DFT results

Calculations on monoclinic Cs2PbSe2 in Pm, No. 6 with r2SCAN with spin-orbit coupling yield a single-axis share of the spin texture at the conduction band minimum in r²SCAN of 91 % and a valley splitting Δ_v of the valence band edge at the r²SCAN level of 0.000 meV.

With HSE06 hybrid DFT, we obtain for trigonal Ba6N3HBr2 in P-3m1, No. 164 a calculated lowest direct bandgap of 1.97 eV.